First-principles data

Compound & Space group & Case & Functional & Remark & Result \\
\hline
surface reaction MoO$_{2}$Cl$_{2}$* + SiH$_{3}$* ⟶ MoO$_{2}$Cl* + SiH$_{3}$Cl* on the Si-terminated tetragonal MoSi$_{2}$(112) slab & - & - & optB88-vdW//rev-vdW-DF2 & this method puts whole depositions too far uphill; the surface itself rearranges & reaction energy with each species adsorbed separately 0.19 eV \\
low-density amorphous InGaZnO$_{4}$ (5.53 g/cm³) & - & Zn atom (bonded to 4 O; 2.80 Å from the defect) at an O vacancy (charge 0; the missing O was bonded to 1 In, 1 Ga and 1 Zn; nearest metals Zn at 1.4 Å, Ga at 1.7 Å, In at 1.9 Å, Zn at 2.8 Å and Zn at 3.4 Å) & LAK on r2SCAN geometries & such values missed their lab check; a learned potential made the glass & nuclear quadrupole coupling constant C_Q of ⁶⁷Zn -24.9 MHz \\
surface reaction W(CH$_{3}$)$_{6}$_ads → W(CH$_{3}$)$_{5}$_ads + CH$_{3}$_ads over W(110) & - & - & harmonic transition-state theory on RPBE//rev-vdW-DF2 & the reactant is unbound in this method, so this means little & log10 k$_{f}$(200 °C) in s⁻¹ 10.4; log10 k$_{f}$(300 °C) in s⁻¹ 10.6; log10 k$_{f}$(400 °C) in s⁻¹ 10.8 \\
Al2O3 & - & recoiling Al atom, corundum structure, bonded to 6 O, 190-atom cell at 0 K, kicked about 3° off the line of one of its bonds, away from that neighbour, 14° from pointing at a bonded neighbour, 61° from the c axis, on a line that passes 0.5 Å from the O atom 1.9 Å ahead, one trajectory after a recoil of 29.7 eV & r2SCAN molecular dynamics & - & potential energy relative to the perfect crystal at 37.24 fs 22.11 eV; potential energy relative to the perfect crystal at 55.49 fs 23.82 eV; potential energy relative to the perfect crystal at 81.74 fs 22.76 eV; potential energy relative to the perfect crystal at 120.12 fs 18.05 eV; potential energy relative to the perfect crystal at 181.27 fs 18.10 eV; potential energy relative to the perfect crystal at 270.56 fs 16.57 eV \\
gaseous Ru(allyl)Br⁺ & - & quartet, cation of: (allyl)bromoruthenium & r2SCAN-D4//ωB97X-D3(BJ) & a ground state's spin is unsure & doublet-state electronic energy with respect to the quartet state 0.18 eV \\
fully dehydroxylated, siloxane-bridged α-quartz SiO$_{2}$(0001) following uptake of 2.8 HF/nm² on the clean surface & - & 1.44 nm² cell & r2SCAN+rVV10 & a rebuilt layer, which a real surface needn't reach; from a provisional projection & avg. ICOHP (O–Si back bonds, intact), before modification, surface O binding 1 added H -8.95 eV; bond-averaged ICOHP for intact back bonds from surface O with 1 added H to neighboring Si, after modification -9.50 eV \\
gaseous CH2(SiH3)2⁺ & - & doublet, cation of: 1,3-disilapropane & ωB97X-D3(BJ) & - & zero-point energy 2.046 eV \\
zinc-blende GaAs & F$\bar{4}$3m, No. 216 & Ta$_\text{Ga}$ center, with the pure elements as reservoirs & HSE & a hybrid suits this metal reservoir poorly; not checked against measurements & formation energy ΔE$_{f}$ with the Fermi level at the center of the bandgap 2.40 eV; stable charge state q at midgap E$_{F}$ 0.00 e; ΔE$_{f}$(q = +2) with the Fermi energy at the VBM 1.72 eV; ΔE$_{f}$(q = +1) with the Fermi energy at the VBM 1.84 eV; ΔE$_{f}$(q = 0) with the Fermi energy at the VBM 2.40 eV \\
3C-SiC & F-43m & O on C's site, charge +2, no free-carrier scattering, 1e20 defects/cm³ & r2SCAN + T-matrix and Boltzmann transport & this method missed its lab check on dopants that give free carriers; the defect's scattering is probably a little low; may not be converged in the phonon mesh & reduction in lattice thermal conductivity at 300 K 42 %; Δ(1/κ) at 300 K 1.4 m K/kW \\
reaction [NiCl2]2(g) + 4 Si2Cl6(g) → Ni2Si(s) + 7 SiCl4(g) & - & - & r2SCAN+rVV10//rev-vdW-DF2 & this method missed its lab check, putting depositions too far uphill & electronic reaction energy ΔE$_{r}$ -6.41 eV; reaction free energy at 200 °C with each gas at 1 bar -7.06 eV; reaction free energy at 300 °C with each gas at 1 bar -7.16 eV; reaction free energy at 400 °C with each gas at 1 bar -7.26 eV \\
amorphous TiO2 with 4.1 OH per nm² & - & reaction [C4H9S]* + TiCl4 → Cl* + [C4H9S]TiCl3 at a full inhibitor layer of butanethiol (bound by BuSH + OH* → C4H9S* + H2O; 2.7 per nm²), 1.46 nm² cell & HSE06-D3(BJ)//r2SCAN+rVV10 & not checked against measurements; in the adsorbed product the ligand only bridges to the surface; one patch of a glass that a learned potential made & reaction energy to the adsorbed products, relative to the separated reactants -1.30 eV \\
the reaction CH3CH(CH3)NCCHN* → CH3C(CH3)NCCHN* + H* on Al/Co-terminated CoAl(110) & - & - & rev-vdW-DF2 & this method missed its lab check & forward activation barrier from the adsorbed reactant 0.79 eV \\